Calculated properties

We ran r²SCAN on HfPt5 (space group Cmmm) and found that its reflectivity at 450 nm is 57 %, its reflectivity at 550 nm is 57 %, its reflectivity at 633 nm is 55 % and its reflectivity at 650 nm is 55 %.

When Dy2Ni12P7 (space group P-6) is calculated with r²SCAN, the reflectivity at 450 nm is 40 %, the reflectivity at 550 nm is 46 %, the reflectivity at 633 nm is 49 % and the reflectivity at 650 nm is 49 %.

When CaY4Pt5 (space group P4/mmm) is calculated with r²SCAN, the reflectivity at 450 nm is 38 %, the reflectivity at 550 nm is 54 %, the reflectivity at 633 nm is 58 % and the reflectivity at 650 nm is 58 %.

We ran r²SCAN on Ir3PdSn4 (space group P2/m) and found that its reflectivity at 450 nm is 48 %, its reflectivity at 550 nm is 55 %, its reflectivity at 633 nm is 58 % and its reflectivity at 650 nm is 58 %.

We ran r²SCAN on Ta3Au2 (space group I4/mmm) and found that its reflectivity at 450 nm is 53 %, its reflectivity at 550 nm is 51 %, its reflectivity at 633 nm is 51 % and its reflectivity at 650 nm is 51 %.

We ran r²SCAN on AuSn3 (space group I-42m) and found that its reflectivity at 450 nm is 79 %, its reflectivity at 550 nm is 79 %, its reflectivity at 633 nm is 79 % and its reflectivity at 650 nm is 79 %.

When Cu3Ag (space group P2_1/m) is calculated with r²SCAN, the reflectivity at 450 nm is 56 %, the reflectivity at 550 nm is 67 %, the reflectivity at 633 nm is 75 % and the reflectivity at 650 nm is 78 %.

When Pr2Ni3Ge5 (space group Ibam) is calculated with r²SCAN, the reflectivity at 450 nm is 49 %, the reflectivity at 550 nm is 51 %, the reflectivity at 633 nm is 53 % and the reflectivity at 650 nm is 53 %.

When Sr2MgAu3Zn4 (space group P-4m2) is calculated with r²SCAN, the reflectivity at 450 nm is 66 %, the reflectivity at 550 nm is 73 %, the reflectivity at 633 nm is 74 % and the reflectivity at 650 nm is 73 %.

When ordered Hf0.5Ti0.5Rh (space group P4/mmm) is calculated with r²SCAN, the reflectivity at 450 nm is 45 %, the reflectivity at 550 nm is 53 %, the reflectivity at 633 nm is 54 % and the reflectivity at 650 nm is 54 %.

When PdCuAg4 (space group C2/m) is calculated with r²SCAN, the reflectivity at 450 nm is 52 %, the reflectivity at 550 nm is 62 %, the reflectivity at 633 nm is 67 % and the reflectivity at 650 nm is 68 %.

When L12 VCo3 is calculated with r²SCAN, the reflectivity at 450 nm is 67 %, the reflectivity at 550 nm is 66 %, the reflectivity at 633 nm is 67 % and the reflectivity at 650 nm is 67 %.

When Ti2N (space group P-3m1) is calculated with r²SCAN, the reflectivity at 450 nm is 45 %, the reflectivity at 550 nm is 49 %, the reflectivity at 633 nm is 52 % and the reflectivity at 650 nm is 52 %.

When NbV4Sn (space group F-43m) is calculated with r²SCAN, the reflectivity at 450 nm is 55 %, the reflectivity at 550 nm is 61 %, the reflectivity at 633 nm is 60 % and the reflectivity at 650 nm is 62 %.

When Hf2Ni3Sn2 (space group R3m) is calculated with r²SCAN, the reflectivity at 450 nm is 45 %, the reflectivity at 550 nm is 46 %, the reflectivity at 633 nm is 47 % and the reflectivity at 650 nm is 47 %.

When Ta4Ni9Cu3 (space group Pmm2) is calculated with r²SCAN, the reflectivity at 450 nm is 56 %, the reflectivity at 550 nm is 54 %, the reflectivity at 633 nm is 54 % and the reflectivity at 650 nm is 54 %.